O vacancy near the interface of the (001) face of monoclinic HfO$_2$ on amorphous SiO$_2$, distance to interface 1 = 0.6 Å, in a-SiO$_2$, nearest neighbors 1 × Hf, 1 × Si; HSE06 hybrid DFT (remark: one site in one model; one charge is only metastable; this method missed its lab check; includes rebonding); unrelaxed (vertical) level for charge -2→-1, measured up from the VBM of monoclinic HfO$_2$: 4.86 eV; relaxation energy after the vertical transition from charge -2 to -1: 1.08 eV; configuration coordinate displacement ΔQ for the -1/-2 transition: 12.0 amu^½ Å